An O atom (bonded to 1 In, 1 Ga and 1 Zn; 3.00 Å from the defect) at interstitial H (charge +1; as a hydroxyl; nearest metals Zn at 2.4 Å, In at 2.6 Å, Zn at 2.6 Å, Zn at 2.8 Å and In at 2.9 Å) in low-density amorphous structure of InGaZnO₄ at 5.24 grams per cubic centimetre was studied in HSE06 on r2SCAN geometries (remark: such values missed their lab check; a learned potential made the glass), where its electric quadrupole coupling constant C_Q of the O-17 nucleus equals 5.13 MHz.